DFT results

| Formula | Space group | Case | Method | Result |
|---|---|---|---|---|
| orthorhombic Ga2AlN2P | Imm2 | +0.5% biaxial strain in the (100) plane | MACE-MPA-0 (machine-learned potential) | total energy per atom referenced to zero strain 0.469 meV/atom; half-trace of the in-plane stress tensor (compression negative) 1.075 GPa |
| rhombohedral CdAlSbSe | R3m | -3% biaxial strain in the (0001) plane | optB88-vdW | total energy per atom referenced to zero strain 16.39 meV/atom; half-trace of the in-plane stress tensor (compression negative) -3.035 GPa |
| zinc-blende InP | F-43m | +2.4% shear strain between [110] and [001] | r2SCAN | total energy per atom referenced to zero strain 2.149 meV/atom; shear stress component 1.114 GPa |
| Al2PSb | R3m | +2.4% biaxial strain in the (0001) plane | PBEsol | total energy per atom referenced to zero strain 11.72 meV/atom; half-trace of the in-plane stress tensor (compression negative) 3.092 GPa |
| chalcopyrite CuAlSe2 | - | +0.75% uniaxial strain along [110] | r2SCAN | total energy per atom referenced to zero strain 0.323 meV/atom; σ (uniaxial, tension positive) 0.631 GPa |
| rhombohedral MgCdS2 | R3m | -1.5% biaxial strain in the (0001) plane | LDA | total energy per atom referenced to zero strain 3.651 meV/atom; half-trace of the in-plane stress tensor (compression negative) -1.618 GPa |
| SnGe5N8 | F-43m | -0.8% biaxial strain in the (001) plane | r2SCAN | total energy per atom referenced to zero strain 1.501 meV/atom; half-trace of the in-plane stress tensor (compression negative) -2.901 GPa |
| rhombohedral NaSbSe2 | R-3m | -0.75% biaxial strain in the (11-20) plane | PBEsol | total energy per atom referenced to zero strain 0.705 meV/atom; half-trace of the in-plane stress tensor (compression negative) -0.602 GPa |
| rhombohedral MgZn2In2O6 | R3m | +2% biaxial strain in the (11-20) plane, other dimensions held | r2SCAN | total energy per atom referenced to zero strain 9.436 meV/atom; half-trace of the in-plane stress tensor (compression negative) 5.715 GPa |
| SiC | P42/mnm | -3% uniaxial strain along [100] | r2SCAN | total energy per atom referenced to zero strain 10.50 meV/atom; σ (uniaxial, tension positive) -10.25 GPa |
| orthorhombic Ge2N2O | Imm2 | +1.6% biaxial strain in the (001) plane | r2SCAN | total energy per atom referenced to zero strain 4.582 meV/atom; half-trace of the in-plane stress tensor (compression negative) 3.534 GPa |
| K2HfTeO6 | Fm-3m | +2.4% uniaxial strain along [001] | SevenNet-l3i5 (machine-learned potential) | total energy per atom referenced to zero strain 6.706 meV/atom; σ (uniaxial, tension positive) 6.467 GPa |
| wurtzite BeTe | - | +1.5% biaxial strain in the (11-20) plane | vdW-DF3-opt1 | total energy per atom referenced to zero strain 3.901 meV/atom; half-trace of the in-plane stress tensor (compression negative) 1.990 GPa |
| rhombohedral Mg5ZnO6 | R32 | -1% biaxial strain in the (0001) plane | rigid-ion Morse (force field) | total energy per atom referenced to zero strain 1.951 meV/atom; half-trace of the in-plane stress tensor (compression negative) -2.857 GPa |
| PbO2 | C2/m | +3% uniaxial strain along [010], other dimensions held | PET-OMat-S (machine-learned potential) | total energy per atom referenced to zero strain 8.200 meV/atom; σ (uniaxial, tension positive) 5.374 GPa |
| cubic WO3 | Pm-3m | +4.5% shear strain between [001] and [110] | r2SCAN | total energy per atom referenced to zero strain 6.477 meV/atom; shear stress component 3.376 GPa |
| Ga2Al2BAs5 | R3m | +0.5% biaxial strain in the (10-10) plane | r2SCAN | total energy per atom referenced to zero strain 0.562 meV/atom; half-trace of the in-plane stress tensor (compression negative) 0.849 GPa |
| cubic BaZrO3 | - | +2% uniaxial strain along [001], other dimensions held | PET-MAD-S 1.6+D3(BJ) (machine-learned potential) | total energy per atom referenced to zero strain 5.495 meV/atom; σ (uniaxial, tension positive) 5.744 GPa |
| Na2ZnSiS2Se2 | Fmm2 | +2.4% biaxial strain in the (010) plane, other dimensions held | PBEsol | total energy per atom referenced to zero strain 8.317 meV/atom; half-trace of the in-plane stress tensor (compression negative) 2.188 GPa |
| orthorhombic Ag2GeS2Te | Cmc2_1 | +4.5% shear strain between [010] and [001] | PBEsol | total energy per atom referenced to zero strain 2.238 meV/atom; shear stress component 0.653 GPa |
| CaSnTe2 | P4/mmm | -3% biaxial strain in the (001) plane | SOGGA11 | total energy per atom referenced to zero strain 27.56 meV/atom; half-trace of the in-plane stress tensor (compression negative) -4.815 GPa |
| monoclinic KGaSe2 | C2/c | +0.8% biaxial strain in the (001) plane | r2SCAN | total energy per atom referenced to zero strain 0.314 meV/atom; half-trace of the in-plane stress tensor (compression negative) 0.201 GPa |
| tetragonal NaLiCuPS4 | I-4 | +0.8% biaxial strain in the (001) plane | r2SCAN+D3(BJ) | total energy per atom referenced to zero strain 0.302 meV/atom; half-trace of the in-plane stress tensor (compression negative) 0.320 GPa |
| In2GaP2As | I-4m2 | +3% biaxial strain in the (001) plane | BEEF-vdW | total energy per atom referenced to zero strain 11.52 meV/atom; half-trace of the in-plane stress tensor (compression negative) 2.329 GPa |
| trigonal Se | P3_121 | -3% biaxial strain in the (10-10) plane, other dimensions held | rev-vdW-DF2 | total energy per atom referenced to zero strain 14.48 meV/atom; half-trace of the in-plane stress tensor (compression negative) -3.195 GPa |
| cubic Li3N | Pm-3m | -1.5% uniaxial strain along [001] | PBEsol | total energy per atom referenced to zero strain 1.454 meV/atom; σ (uniaxial, tension positive) -1.805 GPa |
| beta-WSi2 | - | +2% biaxial strain in the (10-10) plane | r2SCAN+D3(BJ) | total energy per atom referenced to zero strain 17.91 meV/atom; half-trace of the in-plane stress tensor (compression negative) 10.53 GPa |
| tetragonal AgCu2AsTe4 | I-42m | -0.8% biaxial strain in the (001) plane | HSE06 | total energy per atom referenced to zero strain 0.651 meV/atom; half-trace of the in-plane stress tensor (compression negative) -0.463 GPa |
| chalcopyrite CdGeAs2 | - | -1.5% uniaxial strain along [110] | GAM | total energy per atom referenced to zero strain 1.452 meV/atom; σ (uniaxial, tension positive) -1.042 GPa |
| skippenite (Bi2Se2Te) | R-3m | +1.5% biaxial strain in the (0001) plane | rVV10 | total energy per atom referenced to zero strain 3.009 meV/atom; half-trace of the in-plane stress tensor (compression negative) 0.995 GPa |
| zinc-blende GaN | F-43m | +3% biaxial strain in the (110) plane | GFN1-xTB (tight binding) | total energy per atom referenced to zero strain 13.76 meV/atom; half-trace of the in-plane stress tensor (compression negative) 5.438 GPa |
| triclinic Ag4TeS7 | P1 | +3.6% biaxial strain in the (001) plane | PBEsol | total energy per atom referenced to zero strain 10.80 meV/atom; half-trace of the in-plane stress tensor (compression negative) 1.726 GPa |